Simulation summary

Calculations on a Ga atom (bonded to 5 O; 3.90 Å from the defect) at an O vacancy (charge 0; the missing O was bonded to 3 In; nearest metals In at 1.7 Å, In at 2.0 Å, In at 2.2 Å, In at 3.2 Å and In at 3.3 Å) in non-crystalline In-Ga oxide of metal composition In:Ga = 2:1 with HSE06 on r²SCAN geometries (remark: such values missed their lab check; a learned potential made the glass) yield a ⁷¹Ga QCC (C_Q) of -8.3 MHz. With LAK on r²SCAN geometries, we obtain for a Ga atom (bonded to 4 O; 2.37 Å from the defect) at interstitial H (charge -1; as H on metal; nearest metals In at 1.8 Å, Ga at 2.4 Å, Ga at 2.9 Å, In at 2.9 Å and Zn at 3.0 Å) in amorphous mixed oxide of indium, gallium and zinc in the atomic proportions 3:2:1 (remark: such values missed their lab check; a learned potential made the glass; usually not the lowest form at this charge) a ⁷¹Ga QCC (C_Q) of -29.5 MHz. Calculations on a Ga atom (bonded to 5 O at 1.85 to 2.03 Å) (the lower in coupling of 2 such) in non-crystalline InGaZnO4 formed by cooling at 3 kelvin per picosecond (undefected host, quenched structure no. 6) with LAK on r²SCAN geometries (remark: such values missed their lab check; a learned potential made the glass) yield a ⁷¹Ga QCC (C_Q) of -17.3 MHz. With HSE06 on r²SCAN geometries, we obtain for a Ga atom (bonded to 5 O; to 4 O without the defect; 4.00 Å from the defect) at interstitial H (charge -1; as H on metal; nearest metals Zn at 1.7 Å, Zn at 1.7 Å, Ga at 2.6 Å, Ga at 3.1 Å and In at 3.3 Å) in amorphous mixed oxide of indium, gallium and zinc in the atomic proportions 1:4:1 (remark: such values missed their lab check; a learned potential made the glass; usually not the lowest form at this charge) a ⁷¹Ga QCC (C_Q) of -13.1 MHz. Calculations on a Ga atom (bonded to 4 O; 2.08 Å from the defect) at an O vacancy (charge +2; the missing O was bonded to 1 In, 1 Ga and 1 Zn; nearest metals In at 2.1 Å, Ga at 2.1 Å, Zn at 2.4 Å, In at 3.2 Å and Ga at 3.3 Å) in amorphous mixed oxide of indium, gallium and zinc in the atomic proportions 3:1:1 with LAK on r²SCAN geometries (remark: such values missed their lab check; a learned potential made the glass) yield a ⁷¹Ga QCC (C_Q) of 27.0 MHz. Calculations on a Ga atom (bonded to 4 O at 1.79 to 2.00 Å) in non-crystalline In-Ga oxide of metal composition In:Ga = 1:5 (undefected host, quenched structure no. 4) with LAK on r²SCAN geometries (remark: such values missed their lab check; a learned potential made the glass) yield a ⁷¹Ga QCC (C_Q) of -26.5 MHz. Calculations on a Ga atom (bonded to 5 O; 3.18 Å from the defect) at an O vacancy with one H 3.9 Å away (charge -1; as H on metal; the missing O was bonded to 1 Ga and 3 Zn; the metals nearest to the vacant site are Ga at 1.6 Å, Zn at 1.6 Å, Ga at 2.0 Å, Ga at 3.2 Å and Ga at 3.3 Å) in amorphous mixed oxide of indium, gallium and zinc in the atomic proportions 1:3:2 with r²SCAN (remark: such values missed their lab check; a learned potential made the glass; it may ionize in a larger cell; metals trap two of the electrons, and in HSE06 such forms are almost never as stable as charge +1) yield a ⁷¹Ga QCC (C_Q) of 17.2 MHz and an EFG asymmetry parameter η of 0.86. With HSE06 on r²SCAN geometries, we obtain for a Ga atom (bonded to 4 O; 3.80 Å from the defect) at an O vacancy holding two H (charge +2; as one H on metal and a hydroxyl; the missing O was bonded to 3 Ga; nearest metals Ga at 1.9 Å, Ga at 2.0 Å, Ga at 2.1 Å, Zn at 3.0 Å and Ga at 3.1 Å) in amorphous Ga-Zn oxide (Ga:Zn = 5:1) (remark: such values missed their lab check; a learned potential made the glass) a ⁷¹Ga QCC (C_Q) of 14.8 MHz. With r²SCAN with semicore states, we obtain for a Ga atom (bonded to 4 O at 1.80 to 1.88 Å) (the higher in coupling of 2 such) in non-crystalline Ga-Zn oxide of metal composition Ga:Zn = 2:1 (undefected host, quenched structure no. 4) (remark: such values missed their lab check; a learned potential made the glass) a ⁷¹Ga QCC (C_Q) of 13.3 MHz. With LAK on r²SCAN geometries, we obtain for a Ga atom (bonded to 6 O; 3.92 Å from the defect) at interstitial H (charge -1; as a hydroxyl; nearest metals Ga at 2.4 Å, Ga at 2.5 Å, Ga at 2.6 Å, Ga at 2.6 Å and Ga at 2.9 Å) in amorphous form of Ga2O3 (remark: such values missed their lab check; a learned potential made the glass; metals trap two of the electrons; includes a lasting rearrangement of the glass) a ⁷¹Ga QCC (C_Q) of -25.6 MHz. With r²SCAN with semicore states, we obtain for a Ga atom (bonded to 4 O at 1.82 to 1.98 Å) in non-crystalline In-Ga oxide of metal composition In:Ga = 1:2 (undefected host, quenched structure no. 7) (remark: such values missed their lab check; a learned potential made the glass) a ⁷¹Ga QCC (C_Q) of -16.0 MHz. Calculations on a Ga atom (bonded to 4 O; 3.20 Å from the defect) at an O vacancy holding two H (charge +2; as one H on metal and a hydroxyl; the missing O was bonded to 2 Ga and 1 Zn; nearest metals Zn at 1.7 Å, Ga at 1.8 Å, Ga at 3.0 Å, Ga at 3.1 Å and Ga at 3.6 Å) in non-crystalline Ga-Zn oxide of metal composition Ga:Zn = 1:1 with r²SCAN (remark: such values missed their lab check; a learned potential made the glass; includes a lasting rearrangement of the glass) yield a ⁷¹Ga QCC (C_Q) of -9.4 MHz and an EFG asymmetry parameter η of 0.85. Calculations on a Ga atom (bonded to 4 O; 2.58 Å from the defect) at interstitial H (charge +1; as a hydroxyl; nearest metals Zn at 2.4 Å, Zn at 2.5 Å, In at 2.6 Å, Ga at 2.6 Å and Ga at 2.8 Å) in amorphous mixed oxide of indium, gallium and zinc in the atomic proportions 4:1:1 with LAK on r²SCAN geometries (remark: such values missed their lab check; a learned potential made the glass; the sign means little, as η is near 1) yield a ⁷¹Ga QCC (C_Q) of 18.1 MHz. With HSE06 on r²SCAN geometries, we obtain for a Ga atom (bonded to 6 O; to 4 O without the defect; 3.71 Å from the defect) at an O vacancy holding two H (charge 0; as two H on metals; the missing O was bonded to 2 Ga and 1 Zn; nearest metals Ga at 1.7 Å, Zn at 2.6 Å, Ga at 2.6 Å, Ga at 3.1 Å and Ga at 3.1 Å) in amorphous mixed oxide of indium, gallium and zinc in the atomic proportions 1:2:1 (remark: such values missed their lab check; a learned potential made the glass; includes a lasting rearrangement of the glass) a ⁷¹Ga QCC (C_Q) of -30.8 MHz. Calculations on a Ga atom (bonded to 4 O at 1.78 to 1.86 Å) in amorphous In-Ga-Zn oxide (In:Ga:Zn = 2:3:1) (defect-free, quenched sample 8) with r²SCAN with semicore states (remark: such values missed their lab check; a learned potential made the glass) yield a ⁷¹Ga QCC (C_Q) of 21.2 MHz. With LAK on r²SCAN geometries, we obtain for a Ga atom (bonded to 4 O; 3.57 Å from the defect) at an O vacancy holding one H (charge +1; as H on metal; the missing O was bonded to 1 Ga and 3 Zn; nearest metals Zn at 1.8 Å, Zn at 1.8 Å, Zn at 2.7 Å, Zn at 2.9 Å and Ga at 2.9 Å) in amorphous mixed oxide of indium, gallium and zinc in the atomic proportions 1:3:6 (remark: such values missed their lab check; a learned potential made the glass; includes a lasting rearrangement of the glass; the sign means little, as η is near 1) a ⁷¹Ga QCC (C_Q) of 20.2 MHz. Calculations on a Ga atom (bonded to 4 O; 3.46 Å from the defect) at interstitial H (charge -1; as H on metal; nearest metals Ga at 1.6 Å, Zn at 2.9 Å, Zn at 3.1 Å, Ga at 3.2 Å and Zn at 3.4 Å) in non-crystalline Ga-Zn oxide of metal composition Ga:Zn = 1:2 with HSE06 on r²SCAN geometries (remark: such values missed their lab check; a learned potential made the glass; usually not the lowest form at this charge) yield a ⁷¹Ga QCC (C_Q) of 14.5 MHz. With HSE06 on r²SCAN geometries, we obtain for a Ga atom (bonded to 4 O; 3.16 Å from the defect) at an O vacancy holding one H (charge +1; as H on metal; the missing O was bonded to 1 Ga and 2 Zn; nearest metals Ga at 1.7 Å, Zn at 1.9 Å, Zn at 2.1 Å, Ga at 3.2 Å and Zn at 3.2 Å) in non-crystalline Ga-Zn oxide of metal composition Ga:Zn = 1:5 (remark: such values missed their lab check; a learned potential made the glass; the sign means little, as η is near 1) a ⁷¹Ga QCC (C_Q) of -9.1 MHz. With LAK on r²SCAN geometries, we obtain for a Ga atom (bonded to 4 O; 3.66 Å from the defect) at an O vacancy with one H 2.1 Å away (charge -1; as H on metal; the missing O was bonded to 2 In and 1 Ga; the metals nearest to the vacant site are Ga at 1.6 Å, In at 2.0 Å, In at 2.2 Å, In at 3.7 Å and Ga at 3.7 Å) in non-crystalline In-Ga oxide of metal composition In:Ga = 1:1 (remark: such values missed their lab check; a learned potential made the glass; it may ionize in a larger cell; metals trap two of the electrons, and in HSE06 such forms are almost never as stable as charge +1; the sign means little, as η is near 1) a ⁷¹Ga QCC (C_Q) of 21.2 MHz.